Computed values

triclinic ZnTlAlSeTe<sub>3</sub> (P1, No. 1) / HSE / mean atomic volume: 31.3 A^3/atom
Cs3KRb2Au3I3 (Cm, no. 8) / GGA-PBEsol / static dielectric constant: 6.1
cubic LuB<sub>6</sub> (Pm-3m, No. 221) / HSE / calculated energy gap: 0.00 eV
trigonal Cd<sub>3</sub>Zn<sub>3</sub>SeTe<sub>5</sub> (P3m1, No. 156) / r2SCANh / calculated smallest valence-to-conduction band gap at the same k-point: 1.277 eV